crystal & symmetry & functional & result \\
\hline
hexagonal Al$_2$Pt$_3$Ti$_3$ & P6$_3$/mcm, No. 193 & DFT-r2SCAN & 3d orbital population per Ti atom (occupied states) 2.8; centre of gravity of the occupied Ti 3d states with respect to the Fermi energy -2.00 eV; 5d orbital population per Pt atom (occupied states) 8.9; centre of gravity of the occupied Pt 5d states with respect to the Fermi energy -4.40 eV; 3p orbital population per Al atom (occupied states) 2.5; centre of gravity of the occupied Al 3p states with respect to the Fermi energy -4.31 eV \\
cubic Ir$_4$La$_3$Sn$_4$ & I$\bar{4}$3m, No. 217 & DFT-r2SCAN & 5d orbital population per La atom (occupied states) 2.2; centre of gravity of the occupied La 5d states with respect to the Fermi energy -2.72 eV; 4f orbital population per La atom (occupied states) 0.2; centre of gravity of the occupied La 4f states with respect to the Fermi energy -2.12 eV; 5d orbital population per Ir atom (occupied states) 8.1; centre of gravity of the occupied Ir 5d states with respect to the Fermi energy -3.40 eV \\
tetragonal AgAlSn$_2$Sr & I$\bar{4}$m2, No. 119 & DFT-r2SCAN & 4d orbital population per Ag atom (occupied states) 9.8; centre of gravity of the occupied Ag 4d states with respect to the Fermi energy -5.45 eV; 3p orbital population per Al atom (occupied states) 2.2; centre of gravity of the occupied Al 3p states with respect to the Fermi energy -4.15 eV; 5s orbital population per Sn atom (occupied states) 1.4; centre of gravity of the occupied Sn 5s states with respect to the Fermi energy -8.19 eV \\
orthorhombic Ag$_6$CaLa$_5$ & Cmmm, No. 65 & DFT-r2SCAN & 5d orbital population per La atom (occupied states) 2.3; centre of gravity of the occupied La 5d states with respect to the Fermi energy -1.70 eV; 4f orbital population per La atom (occupied states) 0.1; centre of gravity of the occupied La 4f states with respect to the Fermi energy -1.57 eV; 4d orbital population per Ag atom (occupied states) 9.7; centre of gravity of the occupied Ag 4d states with respect to the Fermi energy -5.04 eV \\
NaH2As3O9 & P-1 & DFT-r2SCAN & 1s orbital population per H atom (occupied states) 0.3; centroid of the occupied H 1s PDOS (E$_{VBM}$ = 0) -6.45 eV; 4s orbital population per As atom (occupied states) 0.6; centroid of the occupied As 4s PDOS (E$_{VBM}$ = 0) -9.11 eV; 4p orbital population per As atom (occupied states) 1.2; centroid of the occupied As 4p PDOS (E$_{VBM}$ = 0) -5.01 eV \\
triclinic C$_{12}$H$_9$BrN$_4$O & P$\bar{1}$, No. 2 & r²SCAN+rVV10 & 2p orbital population per N atom (occupied states) 3.4; centroid of the occupied N 2p PDOS (E$_{VBM}$ = 0) -4.68 eV; 4p orbital population per Br atom (occupied states) 5.0; centroid of the occupied Br 4p PDOS (E$_{VBM}$ = 0) -2.58 eV \\
monoclinic AgFe$_2$Pd$_6$ & C2/m, No. 12 & DFT-r2SCAN & 3d orbital population per Fe atom (occupied states) 6.4; centre of gravity of the occupied Fe 3d states with respect to the Fermi energy -3.73 eV; 4d orbital population per Pd atom (occupied states) 9.4; centre of gravity of the occupied Pd 4d states with respect to the Fermi energy -2.77 eV; 4d orbital population per Ag atom (occupied states) 9.8; centre of gravity of the occupied Ag 4d states with respect to the Fermi energy -4.43 eV \\
NaPd(SO4)2 & C2/m & DFT-r2SCAN & 4d orbital population per Pd atom (occupied states) 8.2; centroid of the occupied Pd 4d PDOS (E$_{VBM}$ = 0) -2.90 eV; 3p orbital population per S atom (occupied states) 1.2; centroid of the occupied S 3p PDOS (E$_{VBM}$ = 0) -6.81 eV; 2p orbital population per O atom (occupied states) 4.8; centroid of the occupied O 2p PDOS (E$_{VBM}$ = 0) -3.71 eV \\
monoclinic Ba$_2$F$_8$W & C2/m, No. 12 & r²SCAN+U & 5p orbital population per Ba atom (occupied states) 5.9; centroid of the occupied Ba 5p PDOS (E$_{VBM}$ = 0) -11.25 eV; 5d orbital population per W atom (occupied states) 3.3; centroid of the occupied W 5d PDOS (E$_{VBM}$ = 0) -4.08 eV; 2p orbital population per F atom (occupied states) 5.7; centroid of the occupied F 2p PDOS (E$_{VBM}$ = 0) -4.59 eV \\
NiRuAs6 & C2/m & DFT-r2SCAN & 4p orbital population per As atom (occupied states) 3.3; centre of gravity of the occupied As 4p states with respect to the Fermi energy -3.62 eV \\
YPu2F8 & C2/m & r²SCAN+U & 4d orbital population per Y atom (occupied states) 0.9; centre of gravity of the occupied Y 4d states with respect to the Fermi energy -8.48 eV; 6d orbital population per Pu atom (occupied states) 0.8; centre of gravity of the occupied Pu 6d states with respect to the Fermi energy -8.43 eV; 5f orbital population per Pu atom (occupied states) 5.6; centre of gravity of the occupied Pu 5f states with respect to the Fermi energy -1.41 eV \\
triclinic C$_{13}$H$_9$N$_4$S$_3$ & P$\bar{1}$, No. 2 & r²SCAN+rVV10 & 2p orbital population per C atom (occupied states) 2.5; centroid of the occupied C 2p PDOS (E$_{VBM}$ = 0) -6.41 eV; 1s orbital population per H atom (occupied states) 0.6; centroid of the occupied H 1s PDOS (E$_{VBM}$ = 0) -7.00 eV; 2p orbital population per N atom (occupied states) 3.3; centroid of the occupied N 2p PDOS (E$_{VBM}$ = 0) -5.34 eV \\
rhombohedral CuHf$_3$Ni$_8$ & R3m, No. 160 & DFT-r2SCAN & 5d orbital population per Hf atom (occupied states) 3.2; centre of gravity of the occupied Hf 5d states with respect to the Fermi energy -2.91 eV; 3d orbital population per Ni atom (occupied states) 8.8; centre of gravity of the occupied Ni 3d states with respect to the Fermi energy -2.18 eV; 3d orbital population per Cu atom (occupied states) 9.7; centre of gravity of the occupied Cu 3d states with respect to the Fermi energy -2.99 eV \\
Ba2ScPt4Sn3 & P-4m2 & DFT-r2SCAN & 5p orbital population per Ba atom (occupied states) 6.0; centre of gravity of the occupied Ba 5p states with respect to the Fermi energy -13.44 eV; 3d orbital population per Sc atom (occupied states) 1.7; centre of gravity of the occupied Sc 3d states with respect to the Fermi energy -2.40 eV; 5d orbital population per Pt atom (occupied states) 9.2; centre of gravity of the occupied Pt 5d states with respect to the Fermi energy -3.30 eV \\
triclinic B$_3$BaPt$_6$ & P1, No. 1 & DFT-r2SCAN & 5p orbital population per Ba atom (occupied states) 6.0; centre of gravity of the occupied Ba 5p states with respect to the Fermi energy -13.01 eV; 5d orbital population per Pt atom (occupied states) 8.9; centre of gravity of the occupied Pt 5d states with respect to the Fermi energy -3.70 eV; 2p orbital population per B atom (occupied states) 2.5; centre of gravity of the occupied B 2p states with respect to the Fermi energy -4.98 eV \\
triclinic Np$_2$O$_7$Rb$_2$Tl & P$\bar{1}$, No. 2 & r²SCAN+U & 6d orbital population per Np atom (occupied states) 1.7; centroid of the occupied Np 6d PDOS (E$_{VBM}$ = 0) -3.93 eV; 5f orbital population per Np atom (occupied states) 3.6; centroid of the occupied Np 5f PDOS (E$_{VBM}$ = 0) -1.88 eV; 2p orbital population per O atom (occupied states) 4.6; centroid of the occupied O 2p PDOS (E$_{VBM}$ = 0) -2.73 eV \\
cubic CuPt$_7$ & Fm$\bar{3}$m, No. 225 & DFT-r2SCAN & 5d orbital population per Pt atom (occupied states) 8.9; centre of gravity of the occupied Pt 5d states with respect to the Fermi energy -3.48 eV; 3d orbital population per Cu atom (occupied states) 9.8; centre of gravity of the occupied Cu 3d states with respect to the Fermi energy -1.90 eV \\
monoclinic Cl$_5$Eu$_2$ & C2/c, No. 15 & r²SCAN+rVV10 & 5d orbital population per Eu atom (occupied states) 1.4; 4f orbital population per Eu atom (occupied states) 6.5; centre of gravity of the occupied Eu 4f states with respect to the Fermi energy -0.68 eV; 3p orbital population per Cl atom (occupied states) 5.4; centre of gravity of the occupied Cl 3p states with respect to the Fermi energy -2.92 eV \\
Y4Mg3Ir & P4/mmm & DFT-r2SCAN & 4d orbital population per Y atom (occupied states) 2.4; centre of gravity of the occupied Y 4d states with respect to the Fermi energy -1.52 eV; 5d orbital population per Ir atom (occupied states) 8.1; centre of gravity of the occupied Ir 5d states with respect to the Fermi energy -2.51 eV \\
rhombohedral Gd$_3$O$_6$Y & R$\bar{3}$, No. 148 & DFT-r2SCAN & 5d orbital population per Gd atom (occupied states) 1.2; centroid of the occupied Gd 5d PDOS (E$_{VBM}$ = 0) -1.89 eV; 4f orbital population per Gd atom (occupied states) 7.1; centroid of the occupied Gd 4f PDOS (E$_{VBM}$ = 0) -1.89 eV; 4d orbital population per Y atom (occupied states) 1.2; centroid of the occupied Y 4d PDOS (E$_{VBM}$ = 0) -1.97 eV \\
alpha-MnMoO4-type chromium vanadate & C2/m, No. 12 & r²SCAN+U & 3d orbital population per Cr atom (occupied states) 4.0; centroid of the occupied Cr 3d PDOS (E$_{VBM}$ = 0) -2.34 eV; 3d orbital population per V atom (occupied states) 2.9; centroid of the occupied V 3d PDOS (E$_{VBM}$ = 0) -3.99 eV; 2p orbital population per O atom (occupied states) 4.8; centroid of the occupied O 2p PDOS (E$_{VBM}$ = 0) -3.30 eV \\
C12H15NO4 & P-1 & r²SCAN+rVV10 & 2p orbital population per N atom (occupied states) 1.9; centroid of the occupied N 2p PDOS (E$_{VBM}$ = 0) -8.60 eV \\
orthorhombic CrF$_5$Fr & Pnma, No. 62 & r²SCAN+U & 3d orbital population per Cr atom (occupied states) 3.7; centroid of the occupied Cr 3d PDOS (E$_{VBM}$ = 0) -3.39 eV; 2p orbital population per F atom (occupied states) 5.5; centroid of the occupied F 2p PDOS (E$_{VBM}$ = 0) -3.14 eV \\
tetragonal Rb$_5$Se$_3$ & I4/m, No. 87 & r²SCAN+rVV10 & 4p orbital population per Rb atom (occupied states) 6.0; centroid of the occupied Rb 4p PDOS (E$_{VBM}$ = 0) -11.01 eV; 4p orbital population per Se atom (occupied states) 5.2; centroid of the occupied Se 4p PDOS (E$_{VBM}$ = 0) -0.73 eV \\